According to RPBE, cubic cadmium monosulfide (space group F-43m) (+0.75% uniaxial strain along [111]) has an energy relative to the unstrained cell of 0.303 meV/atom and a uniaxial stress, positive in tension of 0.489 GPa.
According to GFN1-xTB (tight binding), tetragonal In2PAs (space group P-4m2) (+2.25% biaxial strain in the (001) plane) has an energy relative to the unstrained cell of 5.052 meV/atom and a mean in-plane stress, positive in tension of 1.323 GPa.
According to DFT (PBE), In6Se7 (space group P21/m) (+1% uniaxial strain along [100]) has an energy relative to the unstrained cell of 0.389 meV/atom and a uniaxial stress, positive in tension of 0.471 GPa.
At the DFT (PBEsol) level, zinc-blende beryllium selenide (space group F-43m) (-3.6% uniaxial strain along [111]) shows an energy relative to the unstrained cell of 11.60 meV/atom and a uniaxial stress, positive in tension of -5.931 GPa.
According to PET-OMAD-S (machine-learned potential), rhombohedral barium metatitanate (-1.5% biaxial strain in the (0001) plane) has an energy relative to the unstrained cell of 5.956 meV/atom and a mean in-plane stress, positive in tension of -5.159 GPa.
At the PBE+D4 level, CaCdAsI (space group Pmm2) (+2% uniaxial strain along [001]) shows an energy relative to the unstrained cell of 0.431 meV/atom and a uniaxial stress, positive in tension of 0.193 GPa.
According to Tersoff (force field), Ge3Si7 (space group Cm) (+2.4% uniaxial strain along [100], other dimensions held) has an energy relative to the unstrained cell of 6.461 meV/atom and a uniaxial stress, positive in tension of 4.083 GPa.
According to DFT (PBEsol), rhombohedral Co4GeSi3 (space group R3) (-2.25% biaxial strain in the (0001) plane, other dimensions held) has an energy relative to the unstrained cell of 19.62 meV/atom and a mean in-plane stress, positive in tension of -13.54 GPa.
According to CHGNet 0.3.0 (machine-learned potential), zinc-blende InAs (space group F-43m) (+3.6% shear strain between [001] and [110]) has an energy relative to the unstrained cell of 1.006 meV/atom and a shear stress of 0.242 GPa.
According to DFT (PBEsol), rhombohedral GeSi3 (space group R3m) (-1.5% biaxial strain in the (0001) plane) has an energy relative to the unstrained cell of 6.254 meV/atom and a mean in-plane stress, positive in tension of -3.269 GPa.
At the DFT (PBEsol) level, NbP (space group I41md) (+1% biaxial strain in the (001) plane) shows an energy relative to the unstrained cell of 3.769 meV/atom and a mean in-plane stress, positive in tension of 4.051 GPa.
According to GFN1-xTB (tight binding), CuPt-ordered Ga2PAs (+1.5% biaxial strain in the (0001) plane) has an energy relative to the unstrained cell of 4.088 meV/atom and a mean in-plane stress, positive in tension of 1.875 GPa.
According to MACE-MPA-0 (machine-learned potential), orthorhombic Sr2HfTiO6 (space group Amm2) (+3% biaxial strain in the (100) plane) has an energy relative to the unstrained cell of 15.71 meV/atom and a mean in-plane stress, positive in tension of 5.653 GPa.
At the PBE+D3(BJ) level, trigonal Zn2NCl (space group P3m1) (+1% biaxial strain in the (0001) plane) shows an energy relative to the unstrained cell of 1.862 meV/atom and a mean in-plane stress, positive in tension of 1.847 GPa.
At the PET-OMAD-S (machine-learned potential) level, SiO2 (space group P6422) (+1% uniaxial strain along [11-20], other dimensions held) shows an energy relative to the unstrained cell of 0.808 meV/atom and a uniaxial stress, positive in tension of 1.878 GPa.
At the EAM (force field) level, L10 PtPd (space group P4/mmm) (-1% biaxial strain in the (001) plane) shows an energy relative to the unstrained cell of 2.012 meV/atom and a mean in-plane stress, positive in tension of -2.198 GPa.
At the DFT (PBEsol) level, hexagonal Ge3Si (space group P-6m2) (-1% uniaxial strain along [0001]) shows an energy relative to the unstrained cell of 1.093 meV/atom and a uniaxial stress, positive in tension of -1.611 GPa.
At the MACE-MPA-0 (machine-learned potential) level, hexagonal La5Sn3 (space group P6_3/mcm) (+3% biaxial strain in the (10-10) plane) shows an energy relative to the unstrained cell of 11.51 meV/atom and a mean in-plane stress, positive in tension of 1.909 GPa.
According to rigid-ion Morse (force field), rhombohedral Mg3ZnO4 (space group R-3m) (+1% uniaxial strain along [11-20]) has an energy relative to the unstrained cell of 0.753 meV/atom and a uniaxial stress, positive in tension of 2.548 GPa.
At the DFT (PBEsol) level, In2Ga3AlAs6 (space group Cm) (-1% uniaxial strain along [100]) shows an energy relative to the unstrained cell of 0.872 meV/atom and a uniaxial stress, positive in tension of -1.089 GPa.
At the DFT (PBEsol) level, orthorhombic Nb3ZrO8 (space group Cmmm) (+3.6% biaxial strain in the (010) plane, other dimensions held) shows an energy relative to the unstrained cell of 50.30 meV/atom and a mean in-plane stress, positive in tension of 20.22 GPa.
At the PET-OMat-S (machine-learned potential) level, FeIr (space group R-3m) (+1.5% biaxial strain in the (0001) plane) shows an energy relative to the unstrained cell of -1.456 meV/atom and a mean in-plane stress, positive in tension of -0.458 GPa.
According to DFT (PBEsol), a two-dimensional structure of BiSbSe2Te (+4% uniaxial strain along a shortest lattice vector) has an energy relative to the unstrained cell of 7.952 meV/atom and a uniaxial stress, positive in tension of 2.103 N/m.
At the PET-OMAD-S (machine-learned potential) level, monoclinic In3AlN4 (space group Cm) (-1.5% biaxial strain in the (001) plane) shows an energy relative to the unstrained cell of 4.565 meV/atom and a mean in-plane stress, positive in tension of -3.504 GPa.